When MnSnF6 (space group R-3) is calculated with r2SCAN+U, the field gradient Vzz (Mn) is -0.69 ×10²¹ V/m², the field gradient's asymmetry (Mn) is 0.02, the quadrupole coupling size (Mn) is 5.50 MHz, the highest NQR line (Mn) is 1.65 MHz, the field gradient Vzz (Sn) is -0.91 ×10²¹ V/m² and the field gradient's asymmetry (Sn) is 0.00. We ran r2SCAN+U+rVV10 on Na2CrBr4 (space group C2/m) and found that its field gradient Vzz (Na) is -0.39 ×10²¹ V/m², its field gradient's asymmetry (Na) is 0.05, its quadrupole coupling size (Na) is 0.977 MHz, its highest NQR line (Na) is 0.489 MHz, its field gradient Vzz (Cr) is -5.86 ×10²¹ V/m² and its field gradient's asymmetry (Cr) is 0.13. When tetragonal calcium lanthanum telluride CaLa2Te4 (space group I-42d) is calculated with r2SCAN+rVV10, the field gradient Vzz (Ca) is 1.65 ×10²¹ V/m², the field gradient's asymmetry (Ca) is 0.00, the quadrupole coupling size (Ca) is 1.62 MHz, the highest NQR line (Ca) is 0.348 MHz, the field gradient Vzz (La) is 5.36 ×10²¹ V/m² and the field gradient's asymmetry (La) is 0.14. We ran r2SCAN meta-GGA on orthorhombic Sr-Ni-Zn compound Sr2NiZn3 (space group Pmm2) and found that its field gradient Vzz (Ni) is 2.03 ×10²¹ V/m², its field gradient's asymmetry (Ni) is 0.28, its quadrupole coupling size (Ni) is 7.95 MHz and its highest NQR line (Ni) is 4.03 MHz. When Na3VO2S2 (space group Pbca) is calculated with r2SCAN meta-GGA, the field gradient Vzz (V) is -3.50 ×10²¹ V/m², the field gradient's asymmetry (V) is 0.98, the quadrupole coupling size (V) is 4.40 MHz and the highest NQR line (V) is 0.844 MHz. We ran r2SCAN meta-GGA on WFe5 (space group P4/mmm) and found that its field gradient Vzz (W) is 8.05 ×10²¹ V/m² and its field gradient's asymmetry (W) is 0.00. We ran r2SCAN meta-GGA on Y2MgHfO6 (space group R3) and found that its field gradient Vzz (Mg) is 0.48 ×10²¹ V/m², its field gradient's asymmetry (Mg) is 0.00, its quadrupole coupling size (Mg) is 2.29 MHz, its highest NQR line (Mg) is 0.687 MHz, its field gradient Vzz (Hf) is 8.10 ×10²¹ V/m² and its field gradient's asymmetry (Hf) is 0.00. We ran r2SCAN meta-GGA on monoclinic potassium zinc rhodium fluoride K2Zn3RhF12 (space group C2/m) and found that its field gradient Vzz (K) is 1.23 ×10²¹ V/m², its field gradient's asymmetry (K) is 0.79, its quadrupole coupling size (K) is 1.80 MHz, its highest NQR line (K) is 0.989 MHz, its field gradient Vzz (Rh) is -24.2 ×10²¹ V/m² and its field gradient's asymmetry (Rh) is 0.13. We ran r2SCAN meta-GGA on Y2Rh12Si7 (space group P-3) and found that its field gradient Vzz (Y) is -1.45 ×10²¹ V/m² and its field gradient's asymmetry (Y) is 0.00. When GaUI6 (space group C2/m) is calculated with r2SCAN+rVV10, the field gradient Vzz (Ga) is 2.98 ×10²¹ V/m², the field gradient's asymmetry (Ga) is 0.18, the quadrupole coupling size (Ga) is 12.3 MHz and the highest NQR line (Ga) is 6.19 MHz. We ran r2SCAN meta-GGA on orthorhombic La-Ag-Ga compound La3AgGa (space group Cmcm) and found that its field gradient Vzz (Ag) is -2.24 ×10²¹ V/m², its field gradient's asymmetry (Ag) is 0.39, its field gradient Vzz (Ga) is -0.59 ×10²¹ V/m², its field gradient's asymmetry (Ga) is 0.40, its quadrupole coupling size (Ga) is 2.43 MHz and its highest NQR line (Ga) is 1.25 MHz. We ran r2SCAN meta-GGA on tetragonal Y-Sc-Al compound YScAl2 (space group P4/mmm) and found that its field gradient Vzz (Al) is -0.13 ×10²¹ V/m², its field gradient's asymmetry (Al) is 0.00, its quadrupole coupling size (Al) is 0.463 MHz and its highest NQR line (Al) is 0.139 MHz. When Nb2PTe2 (space group R-3m) is calculated with r2SCAN+rVV10, the field gradient Vzz (Te) is -15.9 ×10²¹ V/m² and the field gradient's asymmetry (Te) is 0.00. When monoclinic lanthanum gallium telluride La6GaTe5 (space group C2/m) is calculated with r2SCAN+rVV10, the field gradient Vzz (Ga) is 0.36 ×10²¹ V/m², the field gradient's asymmetry (Ga) is 0.88, the quadrupole coupling size (Ga) is 1.50 MHz and the highest NQR line (Ga) is 0.843 MHz. We ran r2SCAN meta-GGA on monoclinic strontium americium osmium oxide Sr2AmOsO6 (space group P2_1/c) and found that its field gradient Vzz (Sr) is -4.62 ×10²¹ V/m², its field gradient's asymmetry (Sr) is 0.17, its quadrupole coupling size (Sr) is 34.0 MHz and its highest NQR line (Sr) is 5.66 MHz. When rhombohedral sodium beta-alumina (space group R3m) is calculated with r2SCAN meta-GGA, the field gradient Vzz (Na) is -1.11 ×10²¹ V/m², the field gradient's asymmetry (Na) is 0.00, the quadrupole coupling size (Na) is 2.78 MHz and the highest NQR line (Na) is 1.39 MHz. When tetragonal lithium calcium platinum germanide LiCa2Pt4Ge3 (space group P-4m2) is calculated with r2SCAN meta-GGA, the field gradient Vzz (Li) is 0.05 ×10²¹ V/m², the field gradient's asymmetry (Li) is 0.00, the quadrupole coupling size (Li) is 0.053 MHz, the highest NQR line (Li) is 0.027 MHz, the field gradient Vzz (Ca) is 1.13 ×10²¹ V/m² and the field gradient's asymmetry (Ca) is 0.73. When rhombohedral cesium promethium protactinium sulfide Cs3Pm3PaS8 (space group R-3m) is calculated with r2SCAN+rVV10, the field gradient Vzz (Cs) is -13.8 ×10²¹ V/m², the field gradient's asymmetry (Cs) is 0.41, the quadrupole coupling size (Cs) is 1.14 MHz and the highest NQR line (Cs) is 0.241 MHz. When CuMgMn3O8 (space group Cm) is calculated with r2SCAN+U, the field gradient Vzz (Cu) is -18.6 ×10²¹ V/m², the field gradient's asymmetry (Cu) is 0.22, the quadrupole coupling size (Cu) is 99.1 MHz, the highest NQR line (Cu) is 49.9 MHz, the field gradient Vzz (Mg) is -0.41 ×10²¹ V/m² and the field gradient's asymmetry (Mg) is 0.21. When tetragonal scandium rhodium silicide Sc5Rh4Si10 (space group P4/mbm) is calculated with r2SCAN meta-GGA, the field gradient Vzz (Rh) is -3.45 ×10²¹ V/m² and the field gradient's asymmetry (Rh) is 0.26. When monoclinic thallium silver cobalt bromide TlAgCo2Br6 (space group C2/c) is calculated with r2SCAN+U+rVV10, the field gradient Vzz (Tl) is 6.28 ×10²¹ V/m², the field gradient's asymmetry (Tl) is 0.15, the field gradient Vzz (Ag) is 2.67 ×10²¹ V/m², the field gradient's asymmetry (Ag) is 0.22, the field gradient Vzz (Co) is -0.67 ×10²¹ V/m² and the field gradient's asymmetry (Co) is 0.46. When monoclinic Ag-Zn-In compound Ag8Zn2In (space group C2/m) is calculated with r2SCAN meta-GGA, the field gradient Vzz (Zn) is -1.08 ×10²¹ V/m², the field gradient's asymmetry (Zn) is 0.65, the quadrupole coupling size (Zn) is 3.19 MHz, the highest NQR line (Zn) is 0.895 MHz, the field gradient Vzz (In) is -3.36 ×10²¹ V/m² and the field gradient's asymmetry (In) is 0.51. We ran r2SCAN+rVV10 on trigonal potassium indium zirconium chloride KInZrCl6 (space group P-31c) and found that its field gradient Vzz (Cl) is 6.28 ×10²¹ V/m², its field gradient's asymmetry (Cl) is 0.36, its quadrupole coupling size (Cl) is 12.4 MHz and its highest NQR line (Cl) is 6.34 MHz. When hexagonal zirconium tin nitride Zr3SnN2 (space group P6_3/mmc) is calculated with r2SCAN meta-GGA, the field gradient Vzz (Sn) is -29.2 ×10²¹ V/m², the field gradient's asymmetry (Sn) is 0.00, the field gradient Vzz (N) is -0.35 ×10²¹ V/m², the field gradient's asymmetry (N) is 0.00, the quadrupole coupling size (N) is 0.174 MHz and the highest NQR line (N) is 0.131 MHz.